Calculated properties

face-centered cubic Au(111) on hexagonal LaCu2(0001) was studied in r2SCAN+rVV10, where its ideal work of separation (W_sep) equals 2.57 J/m^2, its shortest interfacial contact distance equals 2.55 Å and its contact potential difference Φ(Au) − Φ(LaCu2) equals 0.912 eV.

cubic BaO(100) on NaCl-type TbN(100) was studied in r2SCAN+rVV10, where its ideal work of separation (W_sep) equals 0.566 J/m^2, its shortest interfacial contact distance equals 2.29 Å and its dipole potential step across the interface equals -1.21 eV.